According to LAK, a Ta-on-Zr substitution (next to 4 S and 4 Se) in a sheet of ZrSeS$_{2}$ (1 in 8) (remark: doubtful) has a work function Φ of 4.90 eV.

At the r2SCAN+rVV10 level, the (1 0 0) surface plane of RuNiSi$_{2}$ (ruthenium nickel silicide) (space group Pmn2$_{1}$) (7.5 Å film) shows a work function Φ of 4.73 eV.